First-principles data

hybrid DFT (HSE06) predicts that Al-doped ferroelectric orthorhombic HfO2 (Pca2_1, 12.5% of cation sites) with charge-compensating vacancies on 3.12% of the O sites and the dopants successively filling adjacent cation planes perpendicular to the a axis (stress-free, Hf28Al4O62 cell) (remark: the polar phase is strongly distorted) has an average low-frequency dielectric constant at constant strain of 24.0, a static dielectric tensor component ε11 at fixed strain, with 1 along the long axis a of 17.4, a low-frequency dielectric constant along [010], clamped cell of 26.1 and a low-frequency dielectric constant along [001], the polar axis, at constant strain of 28.4.
transition-state theory on optB88-vdW//r²SCAN+rVV10 predicts that the reaction Ru(tmm)(CO)3 → Ru(tmm)(CO)2* + CO* (Ru(tmm)(CO)3 = tricarbonyl(trimethylenemethane)ruthenium) at a full inhibitor layer of butanethiol (bound by BuSH → C4H9S* + H*; 5.1 per nm²) on bare C54-TiSi2(001) slab (1.57 nm² cell, gas at 10 Pa) (remark: not checked against measurements; a surface atom is drawn up, over an unknown barrier; from a constrained structure, not a true saddle; other bonds change too; the final products' energy is unknown; the slab has a lower form; with estimated vibrations) has a log10 of net reaction events per site per second at 150 °C, disregarding competing reactions of -40.6, a log10 of net reaction events per site per second at 250 °C, disregarding competing reactions of -33.3 and a log10 of net reaction events per site per second at 350 °C, disregarding competing reactions of -28.3.
a mean-field microkinetic model on RPBE//rev-vdW-DF2 (worse than guessing on published processes) predicts that AB-type thermal ALD of Ru on Ru(10-15) (A = Ru(C6H6)(chd), B = H2) (doses: 10 Pa for 2 s then 100 Pa for 10 s, with 5 s purges, chd: 1,3-cyclohexadiene) (remark: this model missed its lab check; every site acts as a step edge in the model; the precursor already loosens a ligand as it lands; the model has no sink for the precursor's carbon, so any that stays limits growth) has a minimum ALD-window substrate temperature (50–400 °C scanned) of 50 °C.
r²SCAN + T-matrix and Boltzmann transport gives a substitutional Sc impurity in cubic C in Fd-3m (charge +1, no free-carrier scattering, 1e20 defects/cm³) (remark: this method missed its lab check on dopants that give free carriers; rough, as its electronic state depends on the k-points) a LTC at room temperature with the defect modelled solely by its mass difference ΔM of 754 W/m·K and a lattice thermal conductivity at room temperature with defect scattering from force-constant changes only of 570 W/m·K.
DFT (r2SCAN) gives a single N-for-O substitution in an amorphous oxide with cation composition In:Ga:Zn = 1:4:1 (at an O site originally bonded to Ga at 1.81 Å, Ga at 1.87 Å, Zn at 1.94 Å) (remark: a learned potential made the glass; not checked against measurements, and a related check on crystals missed; the RPA puts such levels lower in energy; one site in one model) an Ec − ε(1−/1+) of 0.96 eV.
LAK on r²SCAN geometries predicts that an O atom (bonded to 2 In and 2 Zn; 2.77 Å from the defect) at an O vacancy (charge 0; the missing O was bonded to 2 In and 1 Zn; nearest metals Zn at 1.7 Å, In at 1.9 Å, In at 2.1 Å, In at 3.3 Å and Zn at 3.5 Å) in non-crystalline In–Ga–Zn oxide with [In]:[Ga]:[Zn] = 2:1:3 (remark: such values missed their lab check; a learned potential made the glass; it may ionize in a larger cell) has a ¹⁷O quadrupole coupling constant (C_Q) of -2.05 MHz.
CCSD(T)//ωB97X-D3(BJ) gives the gas-phase dissociative electron attachment e⁻ + VI2 → VI + I⁻ (remark: not checked against measurements) a 0 K thermochemical threshold energy of 0.48 eV.
rev-vdW-DF2 predicts that the reaction Al(Me-amd)(C2H5)* → Al(Me-amd)* + C2H5* on Al-terminated θ-CuAl2(001) (Me-amd: N,N'-dimethylacetamidinate) (remark: this method puts whole depositions too far uphill) has a reaction energy E_rxn, non-interacting separate adsorbates of 0.31 eV.